HSE06 predicts that Ca3SnF2 (Cmcm) (at 0.5 GPa) has a lattice parameter a of 8.994 angstrom, a b-axis lattice constant of 11.61 angstrom, a lattice parameter c of 5.268 angstrom, a calculated density of 3.344 g/cm³, an average distance from each atom to its closest neighbor of 2.460 angstrom and a shortest Sn–neighbor distance in the first coordination shell of 3.330 angstrom.